rev-vdW-DF2 gives EtCpH/Ru(10-15) (EtCpH: 1-ethylcyclopentadiene) a shortest bond from adsorbate H to surface Ru of 1.99 Å, a shortest bond from adsorbate C to surface Ru of 2.15 Å and a longest C-C bond length within the adsorbate of 1.53 Å.
rev-vdW-DF2 gives BMe3 adsorbed on bare RuAl(110) (coverage 1.00 per nm², intact) a shortest bond from adsorbate H to surface Ru of 1.86 Å.